Simulation summary

Within DFT-HSE06, a Ga atom (bonded to 3 N at 1.93 to 1.97 Å; 1.9 Å from the defect's centre; 1.7 Å into the GaN from the interface at the N face (000-1) of GaN) at an N vacancy (charge +1; 0.9 Å into the GaN from the interface at the N face (000-1) of GaN) in a stack of Al2O3/GaN(0001) interface (remark: one small model of the interface; the glass has partly ordered) is found to have a ground-state IAO charge of Ga of 0.65 e.
A Ga atom (bonded to 2 O at 1.78 to 2.04 Å and 2 N at 1.91 to 1.92 Å; 2.0 Å from the defect's centre; 0.7 Å into the GaN from the interface at the Ga face (0001) of GaN) at an N vacancy (charge 0; spin moment 1 μB; 1.3 Å into the GaN from the interface at the Ga face (0001) of GaN) in a stack of SiO2 on the polar planes of GaN was studied in DFT-HSE06 (remark: one small model of the interface; atoms move off their sites), where its ground-state IAO charge of Ga equals 0.99 e.
Within DFT-HSE06, a Ga atom (bonded to 1 O at 2.08 Å and 2 As at 2.62 to 2.66 Å; 0.0 Å from the defect's centre; 0.1 Å into the GaAs from the interface) at a Ga dangling bond (backed by two As and one O) (charge -1; 0.1 Å into the GaAs from the interface) in a stack of overlayer of Al2O3 on (001)-oriented GaAs terminated by gallium atoms (remark: one small model of the interface) is found to have a ground-state IAO charge of Ga of 0.08 e.
A Ga atom (bonded to 1 H at 1.74 Å, 2 O at 1.88 to 1.97 Å and 1 Sb at 2.54 Å; 0.8 Å into the GaSb from the interface) in a stack of overlayer of Al2O3 on (001)-oriented GaSb terminated by gallium atoms was studied in DFT-HSE06 (remark: one small model of the interface), where its ground-state IAO charge of Ga equals 0.54 e.